Simulation summary

| Compound | Symmetry | Theory | Remark | Result |
|---|---|---|---|---|
| Al3As2Sb | P3m1 | MS2 | - | hole mass (harmonic mean over directions) 0.277 m_e |
| Lu2MoO6 | I-42m | GGA-PBEsol | doubtful | hole mass (harmonic mean over directions) 2.080 m_e |
| CsSrCO3F | P-6m2 | GAM | doubtful | hole mass (harmonic mean over directions) 2.131 m_e |
| BeCdSn2As4 | I-4 | TASK | - | hole mass (harmonic mean over directions) 0.144 m_e |
| SbTaO4 | Cmc2_1 | r2SCAN+D3(BJ)-ATM | - | hole mass (harmonic mean over directions) 2.351 m_e |
| PdAl2F6 | Fm-3m | r²SCAN | - | hole mass (harmonic mean over directions) 1.748 m_e |
| Pb2CdSn2S5 | R-3m | r2SCAN+rVV10 | - | hole mass (harmonic mean over directions) 0.208 m_e |
| NiHgF6 | R-3 | r2SCAN+rVV10 | doubtful | hole mass (harmonic mean over directions) 3.410 m_e |
| Ga5P2AsSb2 | I-4m2 | r2SCAN+SOC | - | hole mass (harmonic mean over directions) 0.110 m_e |
| Ba2HFBr2 | P-4m2 | GGA-PBEsol | - | hole mass (harmonic mean over directions) 1.874 m_e; shear modulus (Hill average) 18.68 GPa; Young's modulus (Hill average) 48.37 GPa; elastic constant C11 67.48 GPa; elastic constant C12 24.61 GPa |
| RbK2LaI6 | R3 | r²SCAN | doubtful | hole mass (harmonic mean over directions) 6.410 m_e |
| Sn2Zn2Se3Te | Cm | optPBE-vdW | - | hole mass (harmonic mean over directions) 0.685 m_e |
| CoSnCl4F2 | P-1 | HSE | doubtful | hole mass (harmonic mean over directions) 3.799 m_e |
| Cs3NbSe3Te | R3m | HSE | - | hole mass (harmonic mean over directions) 2.138 m_e |
| SrMgTe2 | R-3m | DFT-LDA | - | hole mass (harmonic mean over directions) 0.287 m_e |
| BaMg2SbBi | P3m1 | r²SCAN | - | hole mass (harmonic mean over directions) 0.221 m_e |
| MgCdZn2O4 | I-4m2 | DFT-LDA | - | hole mass (harmonic mean over directions) 0.650 m_e; shear modulus (Hill average) 83.01 GPa; Young's modulus (Hill average) 217.2 GPa; elastic constant C11 297.5 GPa; elastic constant C12 124.7 GPa |
| Sc2In2AlN5 | R3m | DFT-LDA | - | hole mass (harmonic mean over directions) 0.676 m_e |
| CsIrS2 | R3m | r²SCAN | - | hole mass (harmonic mean over directions) 0.935 m_e |
| Cs2SN2 | R-3m | GGA-PBEsol | - | hole mass (harmonic mean over directions) 1.748 m_e; shear modulus (Hill average) 9.95 GPa; Young's modulus (Hill average) 25.07 GPa; elastic constant C11 30.75 GPa; elastic constant C12 11.92 GPa |
| Cs4KF5 | I4 | r2SCAN-L | doubtful | hole mass (harmonic mean over directions) 2.200 m_e |
| SrMgAsCl | R3m | r²SCAN | doubtful | hole mass (harmonic mean over directions) 0.476 m_e |
| K2H6GeO6 | R-3 | DFT-LDA | doubtful | hole mass (harmonic mean over directions) 4.625 m_e |
| CuSiPS | R3m | r²SCAN | - | hole mass (harmonic mean over directions) 0.510 m_e; shear modulus (Hill average) 50.66 GPa; Young's modulus (Hill average) 130.4 GPa; elastic constant C11 187.1 GPa; elastic constant C12 79.47 GPa |